Calculated properties

gaseous SbHBr2, name: dibromohydridoantimony by G0W0@ωB97X-D3(BJ)//ωB97X-D3(BJ) => binding energy of occupied level 1 counted down from the HOMO, degenerate levels counted once 9.8 eV
amorphous In-Zn oxide (In:Zn = 1:1), O atom (bonded to 3 In and 1 Zn; 3.56 Å from the defect) at an O vacancy with one H 2.0 Å away (charge -1; as H on metal; the missing O was bonded to 3 In and 1 Zn; the metals nearest to the vacant site are Zn at 1.5 Å, In at 2.0 Å, In at 2.3 Å, In at 2.8 Å and In at 3.0 Å) by LAK on r²SCAN geometries (remark: such values missed their lab check; a learned potential made the glass; it may ionize in a larger cell; metals trap two of the electrons, and in HSE06 such forms are almost never as stable as charge +1; the sign means little, as η is near 1) => electric quadrupole coupling constant C_Q of the O-17 nucleus 1.37 MHz
AlN(0001), with three F for every four top Al atoms, C atom (in CH3; bonded to 3 H, and to Al of the surface) of reacted GaMe3 (split into C2H6Ga (on Al and F) and CH3 (on Al)), coverage 1.00 per nm² by r²SCAN on r²SCAN+rVV10 geometries (remark: the slab has an unscreened polarization field; other products may be lower) => Bader effective charge of carbon in the ground state -0.74 e, QTAIM charge of C in the presence of the core hole, including the hole's charge -1.40 e, screening electrons gained by the adsorbate with the core hole (Bader count, which overstates charge transfer) 0.20
trigonal W2C in P-31m, #162, yttrium diffusion by exchange with a vacancy, on the W sublattice, in a pair with one W vacancy by r2SCAN (remark: not checked against measurements) => binding energy of the solute–vacancy pair (positive values mean binding) 0.44 eV